DFT results

the gas-phase dissociative ionization e⁻ + GaMe(PH3) → GaMe⁺ + PH3 + 2 e⁻ was studied in r2SCAN-D4//ωB97X-D3(BJ) (remark: not checked against measurements), where its thermochemical threshold energy at 0 K equals 7.87 eV.
Within r2SCAN-D4//ωB97X-D3(BJ), the gas-phase dissociative electron attachment e⁻ + AlCpH2 → AlCpH + H⁻ (remark: not checked against measurements) is found to have a thermochemical threshold energy at 0 K of 2.50 eV.
the gas-phase dissociative ionization e⁻ + Ge(OMe) → Ge⁺ + OCH3 + 2 e⁻ was studied in PBE0-D3(BJ)//ωB97X-D3(BJ) (remark: not checked against measurements), where its thermochemical threshold energy at 0 K equals 11.37 eV.
the gas-phase ion-pair process e⁻ + GeH<sub>3</sub>(NCO) → GeH<sub>3</sub>⁺ + NCO⁻ + e⁻ was studied in r2SCAN-D4//ωB97X-D3(BJ) (remark: not checked against measurements), where its thermochemical threshold energy at 0 K equals 8.79 eV.